* Ca3Cu2Pb2P4 (P-3m1): vdW-DF3-opt2 V/N 22.2 A^3/atom